Computed values

## LiIrSi2O6 (R3)
MACE-MPA-0 (machine-learned potential) results
V/N: 9 Å3/atom

## F12FeMn3Pb2 (C2)
SevenNet-l3i5 (machine-learned potential) results
V/N: 16 Å3/atom

## Au6BiIn2 (C2/m)
BEEF-vdW results
V/N: 22 Å3/atom

## Co3Mo2Ni3 (P-6m2)
GGA-PBEsol results
V/N: 11 Å3/atom

## Cs2NiO6Te (P-3m1), at a pressure of 16 GPa
SG4 results
V/N: 14 Å3/atom

## Cu3In2Ge (Amm2)
vdW-DF-C09 results
V/N: 17 Å3/atom

## hafnium triselenide (P21/m), +0.75% [010] uniaxial strain
r²SCAN+D3(BJ) results
V/N: 24 Å3/atom

## MgPbSn2Se4 (P2/m)
HSE results
V/N: 26 Å3/atom